Task: estimate the HSE06 hybrid DFT result for Ba2YTaO6 in I4/m.
Answer: mean atomic volume 15.0 A^3/atom

Task: estimate the HSE06 hybrid DFT result for a neutral Ti-on-Co antisite in Ti7Co3 in P63mc (40-atom cell, Ti-rich) (remark: doubtful: it includes the strain energy of another functional's geometry).
Answer: energy of formation 1.02 eV

Q: What does optB88-vdW give for the neutral point defect Va_O in Ba₂TlNbO₆ in R-3 (30-atom cell)?
A: The computed largest spacing between adjacent energy levels near the Fermi level is 1.932 eV and the computed energy gap between occupied and unoccupied states is 1.932 eV.

Q: What does DFT (PBEsol) give for Mg₆AlO₈ in Fm-3m?
A: The average DOS within approximately ±0.4 eV of the Fermi level is 0.576 states/eV per atom.

Q: What does r²SCAN+D3(BJ) give for the (100) surface of MgZnSe₂ in Pmn2₁ (6.1 Å film)?
A: The conduction band minimum below the vacuum level is 3.26 eV.

Task: estimate the TM result for PtZnIn in F-43m (remark: doubtful: it includes the strain energy of another functional's geometry).
Answer: ΔHf -0.30 eV/atom

Q: What does rVV10 give for At₂Br₅Cl in Cm?
A: The compression modulus is 18 GPa.

Q: What does DFT-LDA give for Ir₈Al in I4/mmm?
A: The average DOS within approximately ±0.2 eV of the Fermi level is 1.050 states/eV per atom.

Task: estimate the PET-OMAD-S (machine-learned potential) result for the (101) surface of NbRh in P4/mmm (9.1 Å film).
Answer: γ_surf 2.19 J/m^2

Task: estimate the vdW-DF3-opt2 result for Sb substituting for Te in AgCuGa2Se2Te2 in C2 (1 in 10) (remark: doubtful: it includes the strain energy of another functional's geometry).
Answer: substitutional energy 0.87 eV

Task: estimate the BEEF-vdW result for the (100) surface of Sr₂CuO₂ClI in I4mm (9.9 Å film).
Answer: average DOS within approximately ±0.2 eV of the Fermi level 0.365 states/eV per atom

Q: What does SevenNet-l3i5+D3(BJ) (machine-learned potential) give for the neutral point defect Va_In (site 1 of 4) in In₄Al₃As₆Sb in Cm (42-atom cell, from the pure elements)?
A: The energy of formation is 1.86 eV.

Q: What does TM give for the point defect Si_C in ZrTiCSe in P6₃mc (1 in 8) (remark: doubtful: it includes the strain energy of another functional's geometry)?
A: The substitutional energy is 1.77 eV.

Task: estimate the r2SCAN meta-GGA result for the point defect Zn_Pd in Pd₂AuCu₃ in P4/mmm (1 in 8).
Answer: average DOS within approximately ±0.4 eV of the Fermi level 0.281 states/eV per atom

Task: estimate the r2SCAN meta-GGA result for the (110) surface of Ti3GeC in Cmcm (9.1 Å film).
Answer: mean nearest-neighbor separation 2.170 Å, geometric slab thickness excluding atomic radii 8.048 Å and shortest interatomic distance 1.948 Å

Q: What does HSE06 hybrid DFT give for the (001) surface of TlI₃ in Pnma (14.4 Å film)?
A: The γ_surf is 0.03 J/m^2.